Calculated properties

At the PET-OMat-S (machine-learned potential) level, C on the Ge site (next to 4 Ge) in SiGe7 in P-43m (1 in every 56 substituted) shows a substitution energy E_sub of 2.23 eV. According to PBE, N on the C site (site 3 of 10) in TiSiC2 in Cm (1 in every 20 substituted) has a substitution energy E_sub of -2.31 eV. At the PBE+D4 level, I substituting for Cl (site 2 of 2) in CsRbO6Cl2 in R3m (1 in 6) shows a substitution energy E_sub of 0.15 eV. At the LAK level, O substituting for N (next to 3 Si) in Ge3Si3N8 in P-6 (1 in 16) (remark: doubtful: it includes the strain energy of another functional's geometry) shows a substitution energy E_sub of 0.89 eV. At the PBE level, Ba on the Sr site in tetragonal SrC2 in I4/mmm (1 in every 8 substituted) shows a substitution energy E_sub of 0.36 eV. According to PBE, S substituting for Cl in Mg2PCl in R3m (under +1.2% of biaxial strain in the (0001) plane (on the ordered crystal's own axes), 1 in 7) has a substitution energy E_sub of 0.25 eV. At the PBEsol level, Bi on the Sn site (site 2 of 3) in Sn3Si7 in R3m (1 in every 12 substituted) shows a substitution energy E_sub of 1.00 eV. At the r2SCAN level, Ga on the Ge site (4-fold site) in LaRhGe3 in I4mm (1 in every 15 substituted) shows a substitution energy E_sub of -0.14 eV.